We ran optB88-vdW//rev-vdW-DF2 on the reaction AlH(Me-amd)* → AlH* + Me-amd* on Al-terminated RuAl(100) (Me-amd: N,N'-dimethylacetamidinate) (remark: this method puts whole depositions too far uphill) and found that its reaction energy (each species adsorbed separately) is -0.09 eV.
When RuO4 adsorbed on a full inhibitor layer of butylphosphonic acid (bound by BuPO3H2 → PC4H10O3* + ½ H2; 5.6 per nm²), less one molecule per cell, on clean TiN(100) surface (1.78 nm² of surface per supercell) is calculated with r²SCAN+rVV10 (remark: its electronic state is in doubt; the adsorbed precursor is ionized, so this holds only at about one per cell), the shortest distance from the molecule's O to an inhibitor's H is 1.49 Å, the height of the precursor's Ru above the undisturbed layer's top heavy atom is -1.0 Å and the net Bader charge of the adsorbed molecule is -0.87 e.
We ran r²SCAN+rVV10 on the reaction Zr(NMe2)4 → C8H23N4Zr* + H* (by C-H scission; Zr(NMe2)4 = tetrakis(dimethylamido)zirconium) at a full inhibitor layer of acetic acid (bound by AcOH → C2H3O2* + ½ H2; 6.7 per nm²), less one molecule per cell, on clean (111) facet of Cu (1.48 nm² of surface per supercell) (remark: an unconfirmed saddle; the inhibitors move aside, over an unknown barrier) and found that its reacting C-H distance at the transition state is 1.67 Å, its reacting H-Cu distance at the transition state is 2.83 Å and its reacting C-Cu distance at the transition state is 4.13 Å.
We ran RPBE at r²SCAN's lattice on C_Si–Mg_Si in α-quartz SiO2 (P3221, No. 154) (defect charge -2, C1 point symmetry) and found that its bond length C-O (the shortest at the defect) is 1.280 Å.
We ran r²SCAN+rVV10 on butanal adsorbed on Si(100)-(2×1), with one H on each dimer atom (undissociated, 0.85 molecules/nm²) (remark: not checked against measurements; at best metastable, as a reacted form is lower in r2SCAN+rVV10) and found that its adsorption energy (negative if bound) is -0.35 eV.
We ran RPBE-D3//r²SCAN+rVV10 on AlCl3 adsorbate on a clean MgO(100) substrate (undissociated, 0.71 molecules/nm²) (remark: not checked against measurements; counts from the monomer, though the vapour can be largely dimers) and found that its adsorption energy (negative if bound) is -2.73 eV.
We ran DFT (LDA) on Sr-doped polar orthorhombic HfO2 (Pca2₁) with Sr on 6.25% of cation sites and charge-compensating vacancies on 3.12% of O sites ((111) thin film under +2% epitaxial strain, equal biaxial, one Hf30Sr2O62 SQS supercell, single-domain, Cartesian 1 along the longest lattice vector of the polar cell, 3 along +P with fluorite as the zero of polarization) (remark: not checked against measurements; the polar phase is strongly distorted) and found that its elastic constant C11 is 329 GPa, its elastic constant C22 is 376 GPa, its elastic constant C33 is 384 GPa, its elastic constant C23 is 122 GPa, its elastic constant C13 is 106 GPa and its elastic constant C12 is 122 GPa.
When the 12 non-hydroxyl O atoms (those within 4 Å of the defect) at interstitial H (charge +1; as a hydroxyl; nearest metals Zn at 2.5 Å, In at 2.6 Å, In at 2.6 Å, In at 2.7 Å and Ga at 2.9 Å) in low-density amorphous InGaZnO4 (5.53 g/cm³) is calculated with DFT (r2SCAN) (remark: not checked against measurements; a learned potential made the glass; without the cell's charged background, about 0.2 eV higher per unit of positive charge), the mean initial-state O 1s binding-energy shift (relative to the same atoms without the defect) is 0.13 eV.
We ran scalar-relativistic LDA on an isolated pair of neutral Mn and Te atoms (lowest electronic state found, relative to the separate atoms) (remark: not checked against measurements) and found that its interaction energy (0.7 Å apart) is 630.6 eV, its interaction energy (0.8 Å apart) is 390.9 eV, its interaction energy (0.9 Å apart) is 251.5 eV, its interaction energy (1 Å apart) is 162.6 eV, its interaction energy (1.1 Å apart) is 103.8 eV and its interaction energy (1.2 Å apart) is 66.54 eV.
We ran r²SCAN+rVV10 on tetragonal ZrO2 (P42/nmc) whose cation sites are 6.25% Y and 3.12% Ce and whose O sites are 1.56% vacant for charge compensation (0 GPa, Zr29Y2CeO63 quasirandom supercell, single configuration) (remark: this method missed its lab check) and found that its energy relative to the polar Pca21 phase is -4.6 meV per formula unit.
We ran scalar-relativistic Hartree-Fock on the isolated neutral Ni–Hg diatomic system (lowest state found, referenced to the free atoms) (remark: not checked against measurements) and found that its interaction energy (2.4 Å apart) is 1.211 eV.
When an O atom (neighbours Ga at 1.90 Å (which has 4 O), Zn at 1.97 Å (4 O), Zn at 2.00 Å (4 O), Zn at 2.13 Å (5 O)) in amorphous In-Ga-Zn oxide (In:Ga:Zn = 2:1:2) (defect-free, quenched sample 3) is calculated with HSE06 ΔSCF on r²SCAN geometries (remark: not checked against measurements; a learned potential made the glass), the core-level O 1s binding-energy shift (relative to its element's mean in the defect-free film) is 0.53 eV.
We ran PBE0-D3(BJ)/SMD//B3LYP-D4 with no outer waters and a literature proton hydration energy on the reaction [In(C2H7NO)(H2O)4]³⁺ ⇌ [In(C2H7NO)(OH)(H2O)3]²⁺ + H⁺ in aqueous solution (ligand, in any protonation state: ethanolamine) (remark: the same calculation in ωB97M-V/SMD missed its lab check; the method's mean absolute error on like measurements is 4.1 log units) and found that its pKa at 25 °C is 1.3.
We ran CCSD(T)//ωB97X-D3(BJ) on the formation of the ClO⁺/F⁻ ion pair in electron collisions with free ClOF molecules (remark: not checked against measurements) and found that its thermochemical threshold energy at 0 K is 9.00 eV.
We ran LAK on r²SCAN geometries on an O atom (neighbours Zn at 1.98 Å (which has 5 O), Zn at 2.02 Å (4 O), In at 2.14 Å (5 O); 2.31 Å from the defect) at interstitial H (charge 0; as H on metal; nearest metals Zn at 1.7 Å, Zn at 2.4 Å, In at 2.8 Å, In at 3.1 Å and Zn at 3.2 Å) in amorphous In-Zn-O with In:Zn = 2:1 (remark: a learned potential made the glass; the structure isn't a minimum in HSE06; this form is never the stable one in HSE06) and found that its isotropic ¹⁷O hyperfine coupling is -63.0 MHz, its principal ¹⁷O hyperfine value (smallest in size) is -36.0 MHz, its principal ¹⁷O hyperfine value (middle in size) is -37.0 MHz and its principal ¹⁷O hyperfine value (largest in size) is -117 MHz.
When the reaction Mo(CO)6 → Mo(CO)5* + CO on amorphous Si3N4 with 4.3 F and 4.3 NH per nm² (1.16 nm² cell) is calculated with r²SCAN+rVV10 (remark: one patch of a glass that a learned potential made; the slab has a lower form), the Mo-N distance at the transition state (a bond that the reaction forms) is 3.07 Å, the Mo-C distance at the transition state (a bond that the reaction breaks) is 2.95 Å, the lower bound on the transition state's imaginary frequency is 88 cm-1 and the zero-point correction to the transition-state energy (relative to the separated reactants) is -0.02 eV.